Computed values

CeOTe (space group P3m1, No. 156) was studied in LDA, where its largest atomic spin magnetic moment equals 0.138 Bohr magnetons.